Computed values

Crystal; Symmetry; Functional; Result
ordered Mg0.5Cd2.5Ir2Ag; I4/mmm; DFT (r2SCAN); "density 12.86 g/cm³; mean distance to the nearest neighbour 2.781 Å; lattice constant a 4.591 Å; lattice constant c 19.25 Å; mean distance from Mg to its 14 nearest neighbours 2.942 Å; mean distance from Cd to its 14 nearest neighbours 2.995 Å"
CsBeBrCl2; Cc; DFT (r2SCAN); "density 3.097 g/cm³; mean distance to the nearest neighbour 2.346 Å; lattice constant a 7.424 Å; lattice constant b 14.16 Å; lattice constant c 5.973 Å; β of the conventional cell 90.12 °"